Simulation summary

According to r2SCAN, cubic ZnCd3Se4 (No. 215) has an energy of formation of -0.78 eV per atom.

According to r2SCAN+U, tetragonal CuO (No. 127) has an energy of formation of -0.76 eV per atom. In the lab, CuO (tenorite, C2/c) shows a formation enthalpy of -157.3 kJ/mol (298 K).

According to r2SCAN+rVV10, trigonal GaMg2SbTe2 (No. 156) has an energy of formation of -0.69 eV per atom.

At the r2SCAN level, rhombohedral Hf3B4N (No. 166) shows an energy of formation of -1.25 eV per atom.

According to r2SCAN, monoclinic BaS9 (No. 5) has an energy of formation of -0.47 eV per atom.

According to r2SCAN, monoclinic ZnAg4P12 (No. 4) has an energy of formation of -0.08 eV per atom.

At the r2SCAN level, Ti8CN6 (Fm-3m) shows an energy of formation of -1.77 eV per atom.

At the HSE06+D3 level, tetragonal PbAgLiSiS4 (No. 82) shows an energy of formation of -0.81 eV per atom.